First-principles data

monoclinic hafnia (space group #14), titanium dopant on a hafnium site neighboring a zirconium dopant on a hafnium site, charge -2, spin 1, about C1 symmetry, nucleus: Ti with 7 O at 2.14 to 2.34 Å, part of the defect and with the most spin; DD-PBE0 on HSE06 geometries (remark: transition-metal guests' couplings missed their lab check; the orbital term is left out, and may be large); axial ⁴⁷Ti hyperfine coupling b (A∥ = a + 2b): -3.04 MHz